Formula  Space group  Theory  Result
CoB2S4O16  P21/c  r2SCAN+U  quadrupole coupling size (B) 0.467 MHz; highest NQR line (B) 0.246 MHz
Sr₆SbAs₂P  P2₁/c  HSE06  calculated band gap 1.5 eV
LaPd₂Au₃  Imm2  r2SCAN  states at Fermi level with spin-orbit coupling 0.16 per eV per atom
Ba₃Pt₂InO₉  P6₃/mmc  r2SCAN  site moments (Pt) 0.14 μB
LaC₂IO₆  C2/c  r2SCAN  mean electron effective mass 6.10 electron masses
CsRb₂Cu₂Cl₆  C2/m  r2SCAN+U+rVV10  net magnetic moment 0.1 μB per atom
GaBi  Cmcm  r2SCAN+rVV10  mean Bader basin volume (Ga) 20.0 Å³; mean Bader basin volume (Bi) 31.5 Å³
FeRh₆Pt  P4/mmm  r2SCAN  net magnetic moment 0.0 μB per atom
Ce2SnH2  I4/mmm  r2SCAN  sizes of spin moments (with spin-orbit coupling, Ce) 0.90 μB
PdGaSn  F4̄3m  r2SCAN  volume 20 Å³ per atom
WC-type niobium mononitride  -  r2SCAN  interband ε2 (3 eV) 18; interband ε2 (5 eV) 9.9
Pd₄Te  P4̄2₁c  r2SCAN  formation energy -0.2 eV per atom
La₂ZrIr₄Ga₃  P4̄m2  r2SCAN  states at the Fermi level per eV per atom of its element (La 5d) 0.58; states at the Fermi level per eV per atom of its element (La 4f) 0.073; states at the Fermi level per eV per atom of its element (Zr 4d) 0.71; states at the Fermi level per eV per atom of its element (Ir 5d) 0.33; states at the Fermi level per eV per atom of its element (Ga 4s) 0.058; states at the Fermi level per eV per atom of its element (Ga 4p) 0.38
YSc₃Ga₄  P4/mmm  r2SCAN  states at the Fermi level per eV per atom of its element (Y 4d) 0.48; states at the Fermi level per eV per atom of its element (Sc 3d) 0.59; states at the Fermi level per eV per atom of its element (Ga 4s) 0.046; states at the Fermi level per eV per atom of its element (Ga 4p) 0.16
CaRh₄In  F4̄3m  r2SCAN  mean Bader charge (Ca) 1.34 e; mean Bader charge (Rh) -0.49 e; mean Bader charge (In) 0.61 e
Mo₂NiP₃  C2/m  r2SCAN  unscreened plasma energy of free electrons 2.53 eV; least unscreened plasma energy over polarisations 2.26 eV; lowest plasmon 22.14 eV; sunlight absorbed by an opaque piece 46 %; daylight through a 10 nm film 20 %; width of hyperbolic range 0.00 eV
PdCd₂In  P6₃/mmc  r2SCAN  field gradient Vzz (Pd) -2.70 ×10²¹ V/m²; field gradient's asymmetry (Pd) 0.00; quadrupole coupling size (Pd) 43.0 MHz; highest NQR line (Pd) 12.9 MHz; field gradient Vzz (Cd) -4.69 ×10²¹ V/m²; field gradient's asymmetry (Cd) 0.00
SnGe3Cl8  P1  r2SCAN+rVV10  electrons per atom (filled shells, Sn 5s) 1.9; band centre from the valence band top (filled shells, Sn 5s) -4.58 eV; electrons per atom (filled shells, Sn 5p) 1.4; electrons per atom (filled shells, Ge 4s) 1.9; band centre from the valence band top (filled shells, Ge 4s) -5.65 eV; electrons per atom (filled shells, Ge 4p) 1.6
Fe2H2Br7  P1  r2SCAN+U+rVV10  nearest neighbours (H–Br) 1.51 Å; nearest neighbours (Fe–Br) 2.29 Å
TlPuCl₄  C2/c  r2SCAN+rVV10  site moments (Pu) 4.68 μB
C₁₅H₈F₅NO₃  P2₁  r2SCAN+rVV10  field gradient Vzz (N) -11.9 ×10²¹ V/m²; field gradient's asymmetry (N) 0.96; quadrupole coupling size (N) 5.86 MHz; highest NQR line (N) 5.80 MHz
CaPtAs  I4₁md  r2SCAN  mean Bader charge (Ca) 1.47 e; mean Bader charge (Pt) -0.99 e; mean Bader charge (As) -0.48 e
Mg₂GaAl₉  P4/mmm  r2SCAN  states at the Fermi level 0.36 per eV per atom
Sc₂RhAs₂  P6₃/mmc  r2SCAN  wavelength (dip in reflectance) 710 nm; reflectance (dip in reflectance) 43 %